First-principles data

| compound | case | method | remark | result |
|---|---|---|---|---|
| H interstitial close to the Si(110)/SiO2 interface | d = 0.2 Å into Si from interface 1, 1-fold Si coordination for q = +1, 1-fold for q = -1 | HSE06 | one site in one model; its depth differs with its charge | integrated spin density in charge state -1 0.00 μ_B; shortest interatomic distance from the H atom to a bonded neighbour, Si, charge state -1 1.505 Å; intrinsic atomic orbital (IAO) partial charge of H in charge state -1 -0.13 e |
| In on Al's site near the interface of amorphous Al2O3 on amorphous InGaZn4O7 | 2.1 Å into the amorphous Al2O3 from interface 1, at a site bonded to 4 O | HSE06 | one site in one model | integrated spin density in charge state 0 0.00 μ_B; shortest interatomic distance from the In atom to a bonded neighbour, O, charge state 0 2.02 Å; intrinsic atomic orbital (IAO) partial charge of In in charge state 0 1.25 e |
| Mg adsorbed on free-standing single-layer 2H-WSe2 | - | HSE06 | such sites, shapes and spins missed their lab check | total spin moment, charge state +1 1 μ_B; nearest-neighbor Mg–Se distance in charge state +1 2.75 Å; elevation of the magnesium atom above the sheet's outer plane of atoms with charge +1 1.95 Å; Bader charge of Mg for the defect in charge state +1 1.03 e; total spin moment, charge state 0 0.0 μ_B; nearest-neighbor Mg–Se distance in charge state 0 3.58 Å |
| W on Ga's site with added H near the interface of amorphous SiO2 on amorphous InGaZnO4 (model 2) | in the amorphous InGaZnO4, 2.5 Å away from interface 1 | HSE06 | one site in one model; the passivant doesn't stay bonded at the defect; its depth differs with its charge | integrated spin density in charge state +1 1 μ_B; Hirshfeld spin moment of the W atom carrying the most spin, charge state +1 0.75 μ_B |
| nitrogen on the oxygen site with added fluorine near the interface of a-Al2O3 on a-InGaZnO4 | in the amorphous InGaZnO4, 6.5 Å away from interface 1 | HSE06 | one site in one model | integrated spin density in charge state +2 2 μ_B; Hirshfeld spin moment of the N atom carrying the most spin, charge state +2 1.08 μ_B |
| O vacancy near the (11-20)-oriented 4H-SiC/SiO2 interface | 3.0 Å from interface 2 in a-SiO2, coordinated by 2 Si | HSE06 | one site in one model | integrated spin density in charge state +2 0.00 μ_B; d_min(Si–Si) across the vacancy, q = +2 4.98 Å |
| oxygen-vacancy–nitrogen complex near the interface of an amorphous HfO2 film on amorphous In2O3 | in the amorphous In2O3, 1.3 Å away from interface 1 | HSE06 | one site in one model | integrated spin density in charge state +4 1 μ_B; shortest interatomic distance from the N atom to a bonded neighbour, O, charge state +4 1.306 Å; intrinsic atomic orbital (IAO) partial charge of N in charge state +4 0.12 e; Hirshfeld spin moment of the N atom carrying the most spin, charge state +4 0.59 μ_B |
| Ir_Mo point defect in suspended monolayer 2H-MoS2 | - | HSE06 | such sites, shapes and spins missed their lab check | total spin moment, charge state +2 1 μ_B; nearest-neighbor Ir–S distance in charge state +2 2.34 Å; Bader charge of Ir for the defect in charge state +2 0.33 e; total spin moment, charge state +1 0.0 μ_B; nearest-neighbor Ir–S distance in charge state +1 2.32 Å; Bader charge of Ir for the defect in charge state +1 0.34 e |
| an O vacancy near the interface of amorphous HfO2 on amorphous InGa3Zn2O8 | 1.4 Å into the amorphous InGa3Zn2O8 from interface 1, at a site bonded to 2 Ga + 1 Hf | HSE06 | one site in one model | integrated spin density in charge state +1 1 μ_B; shortest Ga–Hf separation across the vacancy, charge state +1 3.76 Å; Hirshfeld spin moment of the Ga atom carrying the most spin, charge state +1 0.25 μ_B |
| an O vacancy with added 2 H near the interface of amorphous HfO2 on amorphous SiO2 | 0.3 Å into the amorphous HfO2 from interface 1 | HSE06 | one site in one model | integrated spin density in charge state -2 0.00 μ_B |